CH2 substituting for S in freestanding monolayer 2H-MoS2 | dielectric-dependent range-separated hybrid r²SCAN (remark: a charge is only barely stable) | equilibrium charge state at midgap 0.00 e | most positive stable charge state 0.00 e | minimum stable charge state -1 e
F on Se's site beside a vacancy of Se across the layer in free-standing monolayer 2H-WSe2 | r²SCAN+rVV10 | equilibrium charge state at midgap 0.00 e
vacancy–substitutional complex V_Te–W_Mo in a freestanding 2H-MoTe2 sheet | rev-vdW-DF2 | equilibrium charge state at midgap 0.00 e
interstitial vanadium inside the layer in free-standing monolayer 2H-WS2 | rev-vdW-DF2 | equilibrium charge state at midgap 0.00 e